First-principles data

P in hcp Ru at the symmetric tilt grain boundary with boundary plane (11-22) and rotation axis [1-100], one solute atom per 0.95 nm²; GGA-PBEsol (remark: the same calculation in r2SCAN missed its lab check); solute binding energy at the most stable site relative to a substitutional site in bulk Ru, negative if bound: -0.63 eV